1. the Co adatom on Si-terminated fluorite CoSi2(111), ideal cut, lowest-energy termination: DFT-r2SCAN (remark: not checked against measurements; a lower form of the defect may exist; this ideal face wouldn't be stable in equilibrium) abs(ν$_{imag}$) at the saddle point 2.7 THz
2. Pd adatom on a Fe$_{2}$P-type Pd$_{2}$Si(0001) surface terminated by both Pd and Si atoms, lowest-energy termination, no surface reconstruction: DFT-r2SCAN (remark: not checked against measurements; the crystal distorts easily, so it may depend on the cell) abs(ν$_{imag}$) at the saddle point 1.2 THz